{"compound": "diamond cubic Si", "space_group": "Fd-3m", "system": "Ga on Si's site next to Sn on Si's site, charge 0, spin 1/2, about C3v symmetry, nucleus: Si with 4 Si at 2.35 to 2.36 Å, 7.74 Å from the atom with the most spin, mean of 3 alike", "method": "HSE", "remark": "probably depends on the cell's size; the isotropic part lacks core polarization", "²⁹Si isotropic hyperfine coupling constant [MHz]": -3.02, "²⁹Si dipolar hyperfine coupling T (A∥ = a_iso + 2T) [MHz]": -1.77}